formula & space group & functional & bulk modulus [GPa] \\
\hline
orthorhombic Pb$_3$CdSTe$_3$ & Amm2 & PBEsol & 33 \\
rhombohedral ordered PtS$_{1.75}$Te$_{0.25}$ & R3m & PET-MAD-S 1.6 (machine-learned potential) & 50 \\
tetragonal TiRu$_2$Pt$_2$Al$_3$ & P4mm & PBEsol & 215 \\
KTaN2 & I-42d & PBEsol & 57 \\